| Compound | System | Functional | Remark | Result |
|---|---|---|---|---|
| Σ99 (557)[1-10] symmetric tilt grain boundary in fcc Cu | - | PBEsol + Landauer transport | the same calculation in r2SCAN missed its lab check; a lower structure may exist; may depend on the cell's size | ASR (area-specific resistance) 0.116 fΩ m²; average reflection probability R 11.5 %; specific Landauer conductance (per unit area) 0.9871 ×10¹⁵ S/m² |
| rutile TiO₂/HfO₂ (110) superlattice | 3 and 1 cation planes in turn, stress-free, space group Pm, the ideal rutile cell's axes a ≤ b, single domain at 0 K and fixed strain | r2SCAN+rVV10 with PBEsol's Born charges and ε∞ | this method missed its lab check; the rutile cell can't hold a distortion that may lower it; the cell is polar, so this may be a frozen ferroelectric's response; undoped rutile TiO2 comes out much too soft | relative permittivity perpendicular to the layers, evaluated between ±1 MV/cm 80.3; polarization change ΔP_⊥ under 1 MV/cm applied normal to the layers 7.02 μC/cm²; energy-storage density W at E = 1 MV/cm (E ⊥ layers) 3.44 J/cm³ |
| iridium | helium diffusing interstitially, path: the lowest for long-range travel | PBEsol | - | diffusion energy barrier 0.19 eV |
| O-doped wurtzite Ga₀.₇₅Sc₀.₂₅N with O on 12.5% of anion sites and charge-compensating vacancies on 4.17% of cation sites | stress-free, Ga₃₄Sc₁₂N₄₂O₆ SQS supercell, one configuration, monodomain | r2SCAN | not checked against measurements | piezoelectric coefficient e33 1.41 C m⁻²; piezoelectric coefficient e31 -0.40 C m⁻²; piezoelectric coefficient e15 -0.22 C m⁻²; substrate-clamped piezoelectric coefficient (e31,f) -1.00 C m⁻² |